DFT results

Q: What does PET-OMat-S (machine-learned potential) give for PtCo₂NiSi₄ (space group Pm)?
A: The formation energy is -0.54 eV per atom.